{"compound": "hexagonal Hf3In3Al2 intermetallic", "space_group": "P-62m", "method": "r²SCAN", "DOS(EF) (with SOC) [per eV per atom]": 0.34}
{"compound": "rhombohedral Ca3Pd7Al2 intermetallic", "space_group": "R-3m", "method": "r²SCAN", "optical absorption per unit volume of a small spherical particle in water between 400 and 700 nm [μm²/μm³]": 23, "optical absorption per unit volume of a small spherical particle in water between 700 and 1350 nm [μm²/μm³]": 4.9}
{"compound": "tetragonal BaAg2Al6 intermetallic", "space_group": "P4/mmm", "method": "r²SCAN", "computed band gap [eV]": 0.0}
{"compound": "hexagonal TaPtZn intermetallic", "space_group": "P-62m", "method": "r²SCAN", "DOS(EF) (with SOC) [per eV per atom]": 0.42, "cohesive energy Ec including the spin-orbit interaction [eV/atom]": 5.23}
{"compound": "cubic SrAu4Sn12 intermetallic", "space_group": "Im-3", "method": "r²SCAN", "EFG Vzz (Sr) [×10²¹ V/m²]": 0.00, "EFG Vzz (Sn) [×10²¹ V/m²]": -7.05, "EFG asymmetry parameter η at the Sn site": 0.69}
{"compound": "monoclinic barium actinium protactinium arsenide (Ba2AcPaAs4)", "space_group": "P2/m", "method": "r²SCAN shifted to the HSE06 gap + SOC", "computed absorption onset relative to the band gap [eV]": 0.32, "photon energy at which the direct absorption coefficient reaches 10 μm⁻¹ [eV]": 1.26, "α_direct at λ = 589 nm [per μm]": 28, "ideal solar cell efficiency for a 0.5 μm thick absorber with direct absorption only [%]": 10.6}
{"compound": "rhombohedral copper indium gallium oxide (CuInGaO4)", "space_group": "R3m", "method": "r²SCAN", "saturation magnetization [T]": 0.15, "spin polarization at the Fermi level [%]": -92}
{"compound": "orthorhombic Ba2AuZn5 intermetallic", "space_group": "Cmcm", "method": "r²SCAN", "wavelength of the dip in reflectivity [nm]": 410, "dip reflectance [%]": 51}